DFT results

According to r²SCAN, Ru3Sn2Si [Cmmm, No. 65] has a density of 10.35 g/cm³, a mean distance to the nearest neighbour of 2.605 Å, a lattice constant a of 4.484 Å, a lattice constant b of 13.18 Å, a lattice constant c of 3.088 Å and a mean distance from the Sn site to its 14 nearest neighbours of 2.908 Å.
At the r2SCAN+D3(BJ)-ATM level, ordered Ga0.4Sc0.6N [R3m, No. 160] shows a computed smallest direct gap of 2.664 eV.
According to HSE06, Mg4Te3O [P-43m, No. 215] has a lattice constant a of 5.941 Å, a density of 3.927 g/cm³ and a mean distance to the nearest neighbour of 2.339 Å.
According to PBEsol, LaAuZnGa2 [I-4m2, No. 119] has a lowest optical phonon at the zone centre (negative if imaginary) of 36.45 cm⁻¹, a resistivity from phonons at 300 K (in the basal plane) of 19.00 μΩ cm, a resistivity from phonons at 300 K (along c) of 14.24 μΩ cm, an electron-phonon coupling constant λ of 0.421 and an electrons' mean free path at 300 K of 8.508 nm.
At the PBEsol level, V3Mo3Al2C4 [P3m1] shows a volume of 11.5 Å³/atom.
At the r²SCAN level, MgB2GeN4 [I-42m, No. 121] (at 16 GPa) shows a computed smallest direct gap of 3.811 eV.
At the PBEsol level, Hf2VRh9 [P-3m1] shows a volume of 14.3 Å³/atom.
According to r²SCAN, TaO [R-3m] (on the lattice of VO) has a density of states within about 0.2 eV of the Fermi level of 0.328 states/eV per atom and a mean Fermi velocity of 10.02 10⁵ m/s.
At the r²SCAN level, K2HSI [P21/m, No. 11] shows a mean distance from S to its nearest neighbour of 1.346 Å.
At the BLYP level, SrSn2Te3 [P-3m1, No. 164] (on the lattice of CaSn2Te3) shows a computed smallest direct gap of 0.882 eV.
At the r²SCAN level, ZrNb3C3 [R3m] shows a volume of 13.0 Å³/atom.
At the PBEsol level, LiGaSnS4 [I-4, No. 82] shows a mean electron mass of 0.35 m_e.
At the vdW-DF-cx level, SrCr2C2 [I4/mmm, No. 139] shows a net moment of 0.07 μB/atom.
At the HISS level, KNi2Se2 [I4/mmm, No. 139] (at 12 GPa) (remark: doubtful: it relaxed to a cell whose proportions differ from the given one's by over 8%) shows a density of states within about 0.2 eV of the Fermi level of 0.517 states/eV per atom.
At the HISS+SOC level, ordered In0.5Ga0.5P0.75As0.25 [Cmm2, No. 35] shows a computed smallest direct gap of 1.778 eV.
At the PBEsol level, MnCuF6 [R-3, No. 148] (remark: not the ground state) shows a bulk modulus of 34 GPa.
At the PBEsol level, K2La2SSe3 [P3m1] (remark: doubtful) shows a hole mass (harmonic mean over directions) of 0.790 m_e.
According to r2SCAN+SOC, Zr2Ag3 [P4/nmm, No. 129] has a density of states within about 0.2 eV of the Fermi level of 0.599 states/eV per atom.
According to rVV10, BaYPd2Al4 [Amm2] has a density of states within about 0.2 eV of the Fermi level of 0.587 states/eV per atom.
According to r²SCAN, NbRu3 [I4/mmm, No. 139] (on the lattice of NbAl3) has a mean distance to the nearest neighbour of 2.711 Å and a mean distance from the Ru site to its 12 nearest neighbours of 2.821 Å.
At the PBEsol level, LaYIn2O6 [Pmn21, No. 31] shows a static permittivity of 23.2.
According to HSE06, Mg2PdO4 [Cmmm, No. 65] has a mean electron mass of 0.71 m_e.
At the PBEsol level, ordered PbS0.75Te0.25 [C2/m, No. 12] shows a computed band gap of 0.34 eV.
According to PBEsol, Ca2SiF8 [C2/m, No. 12] (on the lattice of Sr2SiF8) has a static permittivity of 13.4.
At the PBEsol level, Nb2CSb [R-3m, No. 166] shows a phonon-limited resistivity at 300 K of 35.0 μΩ cm.
At the PET-MAD-S 1.6 (machine-learned potential) level, Hf2NbAu [P4/mmm, No. 123] (remark: without LO-TO splitting) shows a top optical phonon of 196 cm-1.
According to PBEsol, AgCuCdGeS4 [I-4] has a lowest optical phonon at the zone centre (negative if imaginary) of 44.01 cm⁻¹.
At the HSE06 level, Rh2Cu3 [R-3m, No. 166] (on the lattice of Au2Cu3) shows a computed band gap of 0.00 eV.
According to r²SCAN, ordered Rb0.5Na0.5Au2P [I-4, No. 82] has an energy of formation of -0.34 eV/atom.
At the r2SCAN+SOC level, Ir3In [Pm-3m, No. 221] (on the lattice of Pt3In) shows a density of states within about 0.2 eV of the Fermi level of 0.984 states/eV per atom.
According to r2SCAN+D3(BJ), NOClF4 [I4cm, No. 108] (at 4.5 GPa) (remark: doubtful) has a lattice constant a of 5.932 Å and a lattice constant c of 9.695 Å.
According to PBEsol, Ta5Mo [P-3m1] has a lowest optical phonon at the zone centre (negative if imaginary) of 106.3 cm⁻¹.